DFT results

With r2SCAN ΔSCF on r2SCAN+rVV10 geometries, we obtain for a surface Hf atom (bonded to 6 O, and to Br of the adsorbate; 3.1 Å below the adsorbate-free surface's top heavy atom) beside intact adsorbed SiBr4 on amorphous HfO2 surface at a coverage of 6.7 OH per nm² (0.84 nm⁻² coverage) (remark: its lab check passed, but had no case like this; one small patch, and a learned potential made the glass; its calibration, in a metal, may not carry over; at best metastable, as a reacted form is lower; less sure for a transition metal in a compound) a Hf 4f7/2 binding energy (referenced to the vacuum level of the adsorbate-free surface, calibrated to one measured line) of 21.03 eV.